Simulation summary

- KTaB2O6 [Pmc21, No. 26]: r²SCAN magnetic moment 0.00 μB/atom
- TaSeS [P3m1, No. 156]: optB86b-vdW magnetic moment 0.00 μB/atom
- RaAg2Tl [C2/m, No. 12]: r²SCAN magnetic moment 0.00 μB/atom
- RaPbF6 [R-3, No. 148]: r²SCAN magnetic moment 0.00 μB/atom